Computed values

Compound & Symmetry & System & Functional & Remark & Result \\
\hline
zinc-blende SiGe & F-43m & interstitial C, an ordered alloy, charge +1, spin 1/2, about C2v symmetry, nucleus: Si with 4 Ge at 2.38 to 2.40 Å, 5.39 Å from the atom with the most spin, mean of 4 alike & HSE06 hybrid DFT & sensitive to the k-mesh & net spin on the atom (in its Voronoi cell) 0.013 electrons; net s spin on the atom (in its PAW sphere) 0.001 electrons; net p spin on the atom (in its PAW sphere) 0.005 electrons \\
zinc-blende GaAs & - & arsenic-on-gallium antisite defect, charge +1, spin 1/2, about Td symmetry, nucleus: As with 3 Ga at 2.47 to 2.48 Å and 1 As at 2.54 Å, with the most spin, mean of 4 alike & PBEsol on HSE06 geometries & the isotropic part lacks core polarization; in a test radical the isotropic part was over 25% off the all-electron value & isotropic ⁷⁵As hyperfine coupling a 121 MHz; axial ⁷⁵As hyperfine coupling b (A∥ = a + 2b) 46.0 MHz \\
clean Si(001)-2×1, with one C atom just under the site & - & reaction SiH3CH3(g) → SiH2CH3* + H* (dissociative adsorption) at the two atoms of one dimer (bare Si and bare Si), 2.36 nm² cell & RPBE//r²SCAN+rVV10 & r2SCAN+rVV10 missed its lab check on barriers & activation barrier (from the adsorbed state) 0.32 eV; transition-state energy (relative to the separated reactants) 0.27 eV; reverse barrier 2.08 eV \\
orthorhombic antipolar ZrO$_{2}$ (space group No. 61, Pbca) containing cerium on 6.25% of its cation sites & - & clamped to the polar phase's (111) plane at +2% biaxial strain, in its own lowest orientation, one quasi-random Zr30Ce2O64 cell & GGA-PBEsol & not checked against measurements & energy relative to the polar Pca21 film -1.5 meV per formula unit \\
(0001)-oriented α-Al$_{2}$O$_{3}$ with a hydroxylated surface (15.3 bridging OH sites/nm²) & - & band of the antisymmetric C-H stretch of CH3 bonded to O (5 modes per cell) at the reacting site after the step O-H* + Hf(OMe)4 → O-Hf(OMe)3* + MeOH, 1.4 nm² cell & rev-vdW-DF2 & not checked against measurements; the product may have lower forms & infrared intensity (per cell, field normal to the surface) 100 km/mol \\
gas-phase dissociative ionization e⁻ + AlMe(iBu) → AlMe + iBu⁺ (rearranged) + 2 e⁻ & - & - & ωB97M-V//ωB97X-D3(BJ) & not checked against measurements & thermochemical threshold energy at 0 K 7.94 eV \\
diamond-cubic Ge & Fd-3m, No. 227 & nitrogen-vacancy complex, net spin 1 μB at charge -2 and 0 μB at charge -3 & HSE06 hybrid DFT & depends on the cell's size & mass-weighted displacement ΔQ between the charge states (-2/-3) 2.73 amu^½ Å; largest displacement of an atom between the charge states (-2/-3) 0.13 Å \\
cubic ordered InAs$_{0.25}$P$_{0.75}$ & P-43m, No. 215 & selenium-for-phosphorus substitution, an ordered alloy & HSE06 + a hydrogenic model with r²SCAN's band mass & this method missed its lab check & transition level above valence band (+1/0) 1.15 eV; transition level below conduction band (+1/0) 0.00 eV \\
Cu$_{2}$O(100) with 5.6 bridging OH per 100 Å² (model for the native oxide on copper) & - & reaction O-H* + Ru(cymene)(chd) → O-Ru(chd)(cymene·H)* (Ru(cymene)(chd) = (1,3-cyclohexadiene)(p-cymene)ruthenium), 1.43 nm² cell & HSE06-D3(BJ)//r²SCAN+rVV10 & not checked against measurements & reaction energy (from the separated reactants to the adsorbed products) 0.26 eV \\
H abstraction from adsorbed cyclo[C(CH$_{2}$CH$_{3}$)(SiH$_{3}$)CHCHCHCH] giving adsorbed cyclo[C(CH$_{2}$CH$_{3}$)(SiH$_{2}$)CHCHCHCH] and adsorbed H on Ni-terminated δ-Ni$_{2}$Si(100) (b < a < c setting) & - & - & rev-vdW-DF2 & not checked against measurements & reaction energy (each species adsorbed separately) -0.19 eV \\
TiF₄ + (CH₃)₂NNH₂ → Ti(CH₃N(CH₃)NH)F₃ + HF (protonolysis, gas phase) & - & - & transition-state theory with Eckart tunneling on ωB97M-V//ωB97X-D3(BJ) & this method missed its lab check on rates & log10 of the rate constant in cm³ molecule⁻¹ s⁻¹ (100 °C, high-pressure limit) -18.6; log10 of the rate constant in cm³ molecule⁻¹ s⁻¹ (200 °C, high-pressure limit) -17.8; log10 of the rate constant in cm³ molecule⁻¹ s⁻¹ (300 °C, high-pressure limit) -17.2; log10 of the rate constant in cm³ molecule⁻¹ s⁻¹ (400 °C, high-pressure limit) -16.8 \\
cubic Cu & Fm-3m, No. 225 & in tension along [210], other stresses relaxed & r2SCAN meta-GGA & - & true tensile stress (at 1% tensile strain) 1.18 GPa; true tensile stress (at 2.5% tensile strain) 2.90 GPa; true tensile stress (at 5% tensile strain) 5.17 GPa; true tensile stress (at 6.2% tensile strain) 5.79 GPa; true tensile stress (at 7.5% tensile strain) 6.04 GPa; true tensile stress (at 8.8% tensile strain) 5.83 GPa \\
monoclinic ZnGaInO$_{4}$ & P2/m, No. 10 & oxygen vacancy defect, with its cations ordered, on the O site with 1 Ga + 3 In neighbours at a mean 2.15 Å, net spin 0 μB at charge +2 and 1 μB at charge +1, in a metastable form at charge +1 & HSE06 + one-dimensional multiphonon theory & one charge is never the lowest (negative U); from an extrapolated curve; near or past the s-wave limit, so it only shows fast capture; such values missed their lab check badly, and real capture can be far faster & direct multiphonon capture cross-section at 300 K (electron capture at charge +2) 1.8e-13 cm²; direct multiphonon capture cross-section at 150 K (electron capture at charge +2) 5.1e-14 cm²; direct multiphonon capture cross-section at 450 K (electron capture at charge +2) 2.9e-13 cm²; direct multiphonon capture coefficient at 300 K (electron capture at charge +2) 4.2e-06 cm³/s; activation energy of the capture cross-section near 300 K (electron capture at charge +2) 0.04 eV \\
the reaction Mo((CH3)3CN)2(HN(CH3)2)(NH2)* → Mo((CH3)3CN)2(NH2)* + HN(CH3)2* on Mo/N-terminated β-Mo2N(001) & - & - & rev-vdW-DF2 & the program warned about an electronic state; the barrier may be too low, as DFT didn't follow the whole path & Mo-N distance in the transition state (breaking bond) 2.90 Å; magnitude of the transition state's imaginary frequency (rigid slab) 59 cm-1; net Bader charge on the adsorbate in the transition state -0.99 e; zero-point correction to the forward barrier -0.02 eV \\
gas-phase dissociation BMe2Cl → BMe2 + Cl & - & - & r²SCAN-D4//ωB97X-D3(BJ) & not checked against measurements & bond dissociation energy at 0 K 5.22 eV \\
a 2-atom Co cluster on TiN(111), with a full layer of F in the places of the next N & - & - & r²SCAN+rVV10 & an idealized termination; this method missed its lab check; reactions weren't searched for, so a lower one may exist & energy of a form that breaks surface bonds, relative to the lowest intact form -1.55 eV \\